initially clean Si(100)-p(2×2) buckled-dimer surface with F at a coverage of 13.5 × 10¹⁴ cm⁻², one impact of a neutral 50 eV Ar atom, at 55° polar incidence onto a 0 K slab, trajectory passing 1.98 Å from F 1.0 Å over the top and 0.81 Å from F 0.9 Å over the top, depths measured from the host's highest atom, positive downward, negative above | r2SCAN molecular dynamics (remark: one trajectory, not a mean) | E_k(slab) after 26.2 fs: 0.57 eV | E_k(slab) after 30.9 fs: 6.94 eV | E_k(slab) after 44.8 fs: 18.89 eV | E_k(slab) after 72.6 fs: 24.73 eV | E_k(slab) after 92.5 fs: 19.39 eV | E_k(slab) after 122.6 fs: 12.27 eV